With HSE06 on r²SCAN geometries, we obtain for an O atom (bonded to 2 Ga and 1 Zn; to 1 In, 2 Ga and 1 Zn without the defect; 3.92 Å from the defect) at an O vacancy holding one H (charge -1; as H on metal; the missing O was bonded to 2 In and 1 Zn; nearest metals Zn at 1.7 Å, In at 1.7 Å, In at 2.3 Å, Zn at 3.2 Å and In at 3.3 Å) in underdense amorphous InGaZnO$_{4}$ of density 5.53 g/cm³ (remark: such values missed their lab check; a learned potential made the glass; metals trap two of the electrons, and in HSE06 such forms are almost never as stable as charge +1; the sign means little, as η is near 1) a ¹⁷O C_Q of 2.72 MHz.

Calculations on an O atom (bonded to 1 In and 2 Ga; to 2 In and 2 Ga without the defect; 1.80 Å from the defect) at an O vacancy (charge +2; the missing O was bonded to 1 In and 2 Ga; nearest metals Ga at 2.1 Å, In at 2.1 Å, Ga at 2.2 Å, Ga at 2.6 Å and Ga at 3.4 Å) in indium gallium oxide (amorphous, 1 In per 2 Ga) with HSE06 on r²SCAN geometries (remark: such values missed their lab check; a learned potential made the glass; includes a lasting rearrangement of the glass) yield a ¹⁷O C_Q of 4.63 MHz.